Computed values

crystal & space group & system & theory & surface energy [J/m²] \\
\hline
Al2GaP2As & P3m1 & (11-20) surface, 7.9 Å film & DFT-PBE & 0.75 \\